Computed values

HgW2Se4(0001) (space group P-3m1) by r2SCAN+rVV10 => E_surf 0.20 J/m^2
Ir6Bi5S2(10-14) (space group R-3m) by r²SCAN => WF 3.88 eV
orthorhombic SrPbO3 (space group Pnma) by r2SCAN, of the electrons alone, at long wavelengths => Δn 0.033, index of refraction (n) 2.398
SrMg3Zn2 (space group P6/mmm) by r2SCAN, for the best-conducting or the mean polarisation => Epl of the lowest plasmon mode (best-conducting or average polarization) 10.64 eV